DFT results

A (001)-cut slab of strontium oxide (SrO) (about 13 Å thick) was studied in HSE03, where its ionization potential equals 4.40 eV.

The (100) surface plane of tetragonal Co2NiCu (I4/mmm) (3.4 Å film) was studied in SevenNet-l3i5 (machine-learned potential), where its specific surface energy equals 1.86 J m-2.